Calculated properties

tetragonal ZnMg6CaO8 (space group P4/mmm, No. 123) by DFT-r2SCAN => average Bader volume of Ca 9.6 Å³, average Bader volume of Mg 4.7 Å³, average Bader volume of Zn 8.5 Å³, average Bader volume of O 14.3 Å³
monoclinic InPdCa4 (space group C2/c, No. 15) by DFT-r2SCAN => optical dielectric constant (real part, 633 nm) -9.6, imaginary part of the relative permittivity at 633 nm 10
monoclinic AlScLa2 (space group P2_1/m, No. 11) by DFT-r2SCAN => stiffness coefficient c11 61.4 GPa, stiffness coefficient c12 26.0 GPa, stiffness coefficient c13 30.8 GPa, stiffness coefficient c22 77.9 GPa, stiffness coefficient c23 26.4 GPa, stiffness coefficient c33 74.4 GPa
orthorhombic Zn2TiO4 (zinc orthotitanate) (space group Imma, No. 74) by DFT-r2SCAN => stiffness coefficient c11 258 GPa, stiffness coefficient c12 99.2 GPa, stiffness coefficient c13 151 GPa, stiffness coefficient c22 343 GPa, stiffness coefficient c23 135 GPa, stiffness coefficient c33 227 GPa
CuFeBr4 (space group I-4) by DFT-HSE06 => calculated band-gap energy 2.1 eV
monoclinic La5AsTe5 (space group C2/m, No. 12) by r²SCAN+rVV10 => volume 36 Å^3/atom
tetragonal Ca2KRbAs2 (space group P4mm, No. 99) by r²SCAN + spin-orbit coupling => SOC-induced valence-band spin splitting 0.00 meV, valence-band spin-splitting strength αv 0.10 eV Å, conduction-band spin splitting 0.00 meV
trigonal MoFe2Ba3O9 (space group P-3m1, No. 164) by r²SCAN+U => electron DOS mass mde 6.9 mₑ, effective conduction band density of states (300 K) 4.6e+20 per cm³, separation between the lowest conduction band and the next one of the same spin 0.04 eV, hole mass 1.4 mₑ, m*_DOS,h 4.2 mₑ, valence band effective density of states Nv at 300 K 2.1e+20 per cm³
cubic Rh2VMg (space group Fm-3m, No. 225) by DFT-r2SCAN => max. atomic-sphere spin moment ms 1.16 μ_B
hexagonal AlYCa (space group P6_3/mmc, No. 194) by DFT-r2SCAN => plasma energy 1.60 eV, root mean square (RMS) electron velocity on the Fermi surface 3.54 ×10⁵ m/s, resistivity–mean free path product (ρλ) 73.2 ×10⁻¹⁶ Ω m², lowest plasma frequency ωp 1.41 eV, highest plasma frequency ωp in any direction 1.93 eV, product of bulk resistivity and mean free path (ρ0λ) along the optimal axis 51.3 ×10⁻¹⁶ Ω m²
tetragonal ordered Sn0.5Ge0.25Si0.25 (space group I-42d, No. 122) by DFT-r2SCAN => volume 28 Å^3/atom
tetragonal RhCoY2 (space group P4/mmm, No. 123) by DFT-r2SCAN => plasma energy 1.90 eV, root mean square (RMS) electron velocity on the Fermi surface 4.00 ×10⁵ m/s, resistivity–mean free path product (ρλ) 60.6 ×10⁻¹⁶ Ω m², lowest plasma frequency ωp 1.55 eV, highest plasma frequency ωp in any direction 2.44 eV, product of bulk resistivity and mean free path (ρ0λ) along the optimal axis 39.0 ×10⁻¹⁶ Ω m²
tetragonal Pt12TaMg3 (space group P4/mmm, No. 123) by DFT-r2SCAN => Bader partial charge averaged over Mg sites 1.66 e, Bader partial charge averaged over Ta sites 1.88 e, Bader partial charge averaged over Pt sites -0.57 e
orthorhombic In2Mg (space group Cmcm, No. 63) by DFT-r2SCAN => ρλ product along the least favorable axis 10.1 ×10⁻¹⁶ Ω m²
tetragonal Pd4Ba2SbAs3 (space group P-4m2, No. 115) by DFT-r2SCAN => ε2^inter(0.5 eV) 72, ε2^inter(0.75 eV) 33, ε2^inter(1 eV) 30, ε2^inter(1.25 eV) 19, ε2^inter(1.5 eV) 11, ε2^inter(2 eV) 6.8
triclinic AgMgC2O6 (space group P-1, No. 2) by r²SCAN shifted to the HSE06 gap => refractive index in the long-wavelength limit 1.99, high-frequency relative permittivity 3.96, refractive index at 589 nm 2.44, optical anisotropy Δn in the long-wavelength limit 0.583, refractive-index anisotropy at 589 nm 1.140, photon energy hν at the 1 per micron onset of direct absorption 2.11 eV